| Compound | Space group | Method | Electronic density of states at the Fermi level N(E$_{F}$) [per eV per atom] |
|---|---|---|---|
| Mg$_{3}$ZrIr$_{4}$ | P4/mmm, #123 | r2SCAN | 0.32 |